When CuLaSb [I4₁md, #109] (on the lattice of LaPtSb) is calculated with r2SCAN, the calculated bandgap energy is 0.00 eV. When SnSc₂MgO₆ [R3, #146] (at 4 GPa) is calculated with HSE06, the calculated bandgap energy is 5.75 eV. We ran HSE06 on AlGa₃P₃Sb [Amm2, #38] and found that its calculated bandgap energy is 0.86 eV. When CrHf₂N₃ [Immm, #71] (+0.75% biaxial strain in the (001) plane) is calculated with HSE06, the calculated bandgap energy is 0.00 eV. We ran optPBE-vdW on Pd₂PtMg [P4/mmm, #123] (+1% biaxial strain in the (001) plane) and found that its calculated bandgap energy is 0.00 eV. When In₅N₂PAs₂ [R3m, #160] is calculated with LDA, the calculated bandgap energy is 0.00 eV. When PbAs2S4 [R-3m] is calculated with sX-LDA, the calculated bandgap energy is 1.06 eV. When PdSe₂Br₆ [P1̄, #2] (at 4 GPa) is calculated with GW (G0W0@r2SCAN), the calculated bandgap energy is 1.62 eV. When CdSrH₂O₂F₂ [Pm, #6] (on the lattice of CaCdH2O2F2) is calculated with LC-ωPBE, the calculated bandgap energy is 10.78 eV. When hexagonal boron nitride (+3% shear strain between [0001] and [1-100]) is calculated with DD-PBE0, the calculated bandgap energy is 6.34 eV. In the lab, unstrained BN (hexagonal, P63/mmc) shows a band gap of 6.4 eV (approximate). When NbSc₂LiO₆ [R3, #146] is calculated with PBEsol, the calculated bandgap energy is 3.81 eV. We ran LDA on Al₂FeMn [P4/mmm, #123] (+1% biaxial strain in the (100) plane) and found that its calculated bandgap energy is 0.00 eV. When Al₂GaInN₄ [C2/m, #12] (at 7.5 GPa) is calculated with DD-RSH-CAM, the calculated bandgap energy is 4.13 eV. We ran HSE06 on InAlPAs [P3m1] (-1.5% uniaxial strain along [1-100]) and found that its calculated bandgap energy is 2.02 eV. We ran HSE06 on yavapaiite-type HfBaP₂O₈ (+1.5% uniaxial strain along [001]) and found that its calculated bandgap energy is 6.78 eV. We ran TASK on Pd₃PtGe₂Si₂ [Amm2, #38] and found that its calculated bandgap energy is 0.00 eV. We ran GAM on ordered Hg₀.₇₅Zn₀.₂₅Te [Pm, #6] (-3.6% uniaxial strain along [100]) and found that its calculated bandgap energy is 0.00 eV. When V3W [Cmcm] is calculated with LDA, the calculated bandgap energy is 0.00 eV. When AuMoZr₂ [P4/mmm, #123] (+0.75% shear strain between [100] and [001]) is calculated with HSE06, the calculated bandgap energy is 0.00 eV. We ran r2SCAN+rVV10 on V3SnC2 [P63/mmc] and found that its calculated bandgap energy is 0.00 eV. We ran r2SCAN+rVV10 on Ca6HfS8 [Fm-3m] and found that its calculated bandgap energy is 2.65 eV. We ran r2SCAN+rVV10 on Fe6BSiGe [P-6] and found that its calculated bandgap energy is 0.00 eV. When ordered GaTe₀.₇₅Se₀.₂₅ [Pm, #6] (+1.5% shear strain between [100] and [010]) is calculated with MVS, the calculated bandgap energy is 1.22 eV. When CuAuSn [P4/nmm] is calculated with HSE06, the calculated bandgap energy is 0.00 eV. When Mg3BN3 [P4/mmm] (-1% biaxial strain in the (001) plane) is calculated with TPSSh, the calculated bandgap energy is 1.00 eV. We ran SOGGA on Y2Se3 [R-3c] and found that its calculated bandgap energy is 1.81 eV. When Pb₂Sb₂O₄BrCl [Amm2, #38] (+0.8% uniaxial strain along [001]) is calculated with PBEsol, the calculated bandgap energy is 1.86 eV. When Pt₃Ge [I4/mcm, #140] is calculated with r2SCAN+SOC, the calculated bandgap energy is 0.00 eV. We ran r2SCAN+SOC on Zr2NbCN [C2] and found that its calculated bandgap energy is 0.00 eV. We ran HSE06 on SrCaY2Au4Zn4 [C2/m] (+2.4% biaxial strain in the (001) plane) and found that its calculated bandgap energy is 0.00 eV. When PbCdCu₂S₂Se₂ [C2, #5] is calculated with HISS+SOC (remark: doubtful), the calculated bandgap energy is 0.65 eV. When GaAgMg₂Se₄ [I4̄2m, #121] is calculated with mBJ, the calculated bandgap energy is 2.55 eV.